Computed values

compound & case & functional & remark & Arrhenius-form activation energy for release of the gaseous product from the surface at 250 °C [eV] & lg(k$_{des}$/s⁻¹) for gaseous product desorption, T = 250 °C \\
\hline
a-HfO$_{2}$ surface covered with fluorine at 6.7 atoms/nm² & reaction Ru(dmbd)(CO)3 → Ru(dmbd)(CO)2* + CO (Ru(dmbd)(CO)3 = tricarbonyl(2,3-dimethylbutadiene)ruthenium), at a gas pressure of 10 Pa, in a 1.19 nm² simulation cell & transition-state theory on optB88-vdW//r²SCAN+rVV10 & not checked against measurements; one patch of a glass that a learned potential made; the slab has a lower form & 0.45 & 11.4 \\